Within r2SCAN meta-GGA, the (10-11) surface of A-type Y2O3 (space group P-3m1) (11.1 Å film) is found to have a surface energy σ of 2.1 J m-2. In experiments on Y2O3 (cubic, Ia-3), the mean surface energy is 1.66 J/m² (surface enthalpy).